DFT results

Task: estimate the r2SCAN on HSE06 geometries result for the C_Al–La_Al pair in α-aluminum(III) oxide (charge -2, spin 1/2, about C1 symmetry, nucleus: O with 1 C at 1.41 Å, 2 Al at 1.87 to 1.91 Å and 1 La at 2.19 Å, 1.41 Å from the atom with the most spin).
Answer: ¹⁷O quadrupolar coupling constant C_Q -7.27 MHz and atomic spin population (Voronoi partitioning) 0.056 electrons

Q: What does HSE06 on r2SCAN geometries give for an H atom (neighbours Ga at 1.59 Å (which has 4 O), Ga at 2.11 Å (4 O); nearest O at 2.52 and 2.62 Å) at an O vacancy holding two H (charge +2; as one H on metal and a hydroxyl; the missing O was bonded to 2 Ga and 1 Zn; nearest metals Ga at 1.9 Å, Ga at 1.9 Å, Ga at 2.9 Å, Zn at 3.0 Å and Zn at 3.3 Å) in amorphous Ga-Zn-O with Ga:Zn = 1:2 (remark: such values missed their lab check, which had only other elements; a learned potential made the glass)?
A: The ²H quadrupole coupling C_Q (eQV_zz/h) is 0.083 MHz and the asymmetry parameter of the nuclear quadrupole interaction is 0.06.

Task: estimate the r2SCAN with HSE06 band edges result for interstitial Li in tetragonal PbTiO3 (space group P4mm) (with the pure elements as reservoirs) (remark: a lower state may be missing; not checked against measurements).
Answer: energy of defect formation with the Fermi level at the gap centre -1.20 eV and lowest-formation-energy charge state at midgap 1 e

Task: estimate the r2SCAN+rVV10 result for the reaction Si-O + H2S → Si-SH + H-O of one molecule with one Si-O bond in porous OSG (SiCOH) network of composition Si27C18O45H54 with three Si atoms for every two methyl groups (at the transition state for one 1.63 Å bond selected for low TS energy, attacked Si coordinated to 3 O and 1 C, leaving O to 2 Si at 144° to that bond) (remark: the glass is a bond-switching model).
Answer: Si(attacked)–O(leaving) distance 1.92 Å, interatomic distance from the attacked Si center to the S of the reacting molecule 2.43 Å, S(molecule)–H(transferred) distance 2.00 Å and separation between the departing oxygen and the hydrogen being transferred 1.01 Å

Q: What does LDA on r2SCAN+rVV10 geometries give for the Ir(111)/Pca2_1-Hf0.5Zr0.5O2(111)/Ir(111) junction in short circuit (6 cation planes thick, ordered alloy, fcc Ir strained to fit the film, abrupt single-domain model, polarization counted from cubic fluorite, with 1/2 O added for each outermost cation at its top interface, polarized toward the top interface) (remark: the same calculation in HSE06 missed its lab check)?
A: The electron Schottky barrier height with polarization pointing away from the interface is 1.84 eV, the electron barrier Φ_e at the interface with positive bound polarization charge is 2.22 eV, the p-type SBH (polarization away from the interface) is 2.15 eV and the hole Schottky barrier height with polarization pointing toward the interface is 1.77 eV.

Q: What does r2SCAN+rVV10 give for a free-standing (210) film of 4 cation layers cut from brookite (Pbca) TiO2 (indexed on a 9.2 × 5.4 × 5.1 Å cell, with 4 H2O taken up on each face per 73 Å² cell) (remark: not checked against measurements; sensitive to the arrangement of H)?
A: The percent change in the distance between cation planes 1 and 2 with respect to the bulk (counting from the side with the higher vacuum level) is 0.2 %, the percent change in the distance between cation planes 2 and 3 with respect to the bulk (counting from the side with the higher vacuum level) is -0.2 % and the percent change in the distance between cation planes 3 and 4 with respect to the bulk (counting from the side with the higher vacuum level) is 0.1 %.

Q: What does HSE06 hybrid DFT give for a C atom (bonded to 1 H at 1.11 Å and 3 Si at 1.93 to 1.94 Å; bonded to the added H; 3.9 Å into the 4H-SiC from the interface at the Si face (0001) of 4H-SiC) at interstitial H (charge +1; 4.6 Å into the 4H-SiC from the interface at the Si face (0001) of 4H-SiC) in a stack of Al2O3 on a 4H-SiC(0001) substrate (remark: one small model of the interface)?
A: The ground-state IAO charge of C is -1.01 e.

Q: What does r2SCAN meta-GGA give for a Zn atom (bonded to 4 O; 3.97 Å from the defect) at an O vacancy holding one H (charge +1; as H on metal; the missing O was bonded to 2 In and 2 Zn; nearest metals Zn at 1.9 Å, Zn at 1.9 Å, In at 2.1 Å, In at 2.5 Å and Zn at 3.7 Å) in amorphous In-Ga-Zn oxide (In:Ga:Zn = 3:1:1) (remark: not checked against measurements; a learned potential made the glass; without the cell's charged background, about 0.2 eV higher per unit of positive charge; with the core hole its sign may differ)?
A: The initial-state zinc 1s core-electron binding energy minus its mean value in the film without defects is -0.02 eV and the Zn 1s binding energy shift without final-state effects, relative to the same atom in the absence of the defect is 0.04 eV.